First-principles data

At the r2SCAN+D3(BJ)-ATM level, a Cd dopant on an Al site (6-fold site) in mullite-type Bi2Al4O9 (site fraction 1/8) (remark: doubtful) shows a net spin moment of the cell of 0.500 μB and a largest spin moment on one atom of 0.103 μB.
According to PET-OMat-S (machine-learned potential), a neutral Sn interstitial in tetragonal SnGe2SiSe8 in P-4, tetragonal (48-atom supercell, elemental reference states) has a formation energy of 0.22 eV.
As measured, Si0.8C0.2 (alloy, amorphous) has a band gap of 2.0 eV (film, plasma-deposited from SiH4 and C2H4). At the r2SCAN+D3(BJ)-ATM level, tetragonal Si4C in I4_1/amd, tetragonal shows a theoretical band gap of 0.00 eV.
According to DFT-HSE06, hexagonal Au3Zn(11-20) in P-6m2, hexagonal (d_slab = 7.3 Å) has a work function of 4.58 eV.